Calculated properties

α-cristobalite SiO2(101) surface with 4.9 single silanol groups per nm², band of the bend of OH bonded to Si (mixed with the Si-O stretch of OH bonded to Si; motion of the slab's own bonds; 2 modes per cell) at the reacting site before the step O-H* + SiMe2(NMe2)2 → O-SiMe(NMe2)2* + CH4, A_cell = 1.6 nm² by rev-vdW-DF2 (remark: not checked against measurements) => per-cell infrared absorption intensity for light polarized normal to the surface 27 km/mol
Si(100)-(2×1) with 0.5 ML OH and 0.5 ML H (one of each on every dimer, OH all on one side of the row), band of the bend of OH bonded to Si (2 modes per cell) at the reacting site before the step O-H* + MoO2Cl2 → O-MoO2Cl* + HCl, A_cell = 1.2 nm² by PBEsol (remark: not checked against measurements) => per-cell infrared absorption intensity for light polarized normal to the surface 25 km/mol
bare Mo(110), band of the C-C stretch of CH bonded to two C and Mo (mixed with the C-C stretch of CH bonded to two C and two Mo; bend of CH bonded to two C and two Mo; one mode per cell) at the reacting site after the step RuCp2 → Ru(C5H5)* + C5H5*, 1.1 nm² cell by PBEsol (remark: not checked against measurements; the product may have lower forms) => per-cell infrared absorption intensity for light polarized normal to the surface 2.0 km/mol
bare Ru(0001), band of the skeletal bend at C bonded to O and W (mixed with the skeletal bend at C bonded to O, two Ru and W; skeletal bend at W bonded to five C and four Ru; the lower in wavenumber of 2 such; 2 modes per cell) at the reacting site after the step W(CO)6 → W(CO)5* + CO*, 1.0 nm² cell by r2SCAN+rVV10 (remark: not checked against measurements; the product may have lower forms) => per-cell infrared absorption intensity for light polarized normal to the surface 0.5 km/mol